Calculated properties

| crystal | symmetry | system | method | remark | theoretical band gap [eV] |
|---|---|---|---|---|---|
| Ga3P2As | P3m1 | - | PBE0@PBE | - | 2.68 |
| In2Al2SSe3 | Cm | - | HSE06+D3 | - | 2.16 |
| SiGe7 | P-4m2 | - | HSE12 | - | 1.05 |
| AlGa2P2Sb | Cm | -1% biaxial strain in the (100) plane | TPSSh | - | 1.28 |
| La6Tl3In | Pmm2 | - | vdW-DF-cx | - | 0.00 |
| Cd6PbTe7 | R3m | - | HSE06 | - | 1.55 |
| Ca2PdPt | Fm-3m | - | revTPSS | - | 0.00 |
| InGaAlAs3 | Imm2 | fixed InGaAlP3 cell | HSE06 | - | 1.85 |
| η-AuSn4 | Ccce | -0.8% uniaxial deformation along [100] | PBEsol | - | 0.00 |
| BePbZn2S4 | I-42m | on the lattice of BeHgZn2S4 | PBEsol | - | 0.53 |
| KBiSn2O6 | P4mm | - | LDA | - | 1.03 |
| CdGaAsS | R3m | (0001) in-plane biaxial strain of -2% | HSE12 | - | 1.76 |
| B2PSb | R3m | +4.5% biaxial strain in the (11-20) plane, other dimensions held | r2SCAN50 | - | 2.69 |
| MgCd4S5 | I-4m2 | - | HSE06 | - | 2.48 |
| Pb4SSe2Te | P4/mmm | - | PBEsol | - | 0.00 |
| TaV2MoO6 | R3 | - | HSE06 | doubtful | 2.04 |
| V3TaN | Pm-3m | - | PBEsol+DMFT | - | 0.00 |
| stannite BeCu2SnS4 | - | - | WC | - | 0.00 |
| CuIn2PSe2 | I-4m2 | at 4 GPa | HSE06 | - | 1.03 |
| CdZnO2 | I-42d | - | HSE06 | - | 1.45 |
| InB3P2As2 | Amm2 | - | HSE12s | doubtful | 0.50 |
| Cd2GeS4 | I-4 | fixed Cd2GeSe4 cell | r²SCAN | - | 1.79 |
| LuTi2Co3 | P4/mmm | - | PBEsol+DMFT | - | 0.00 |
| Be2Cd2HgSe5 | R3m | - | HSE06 | - | 1.19 |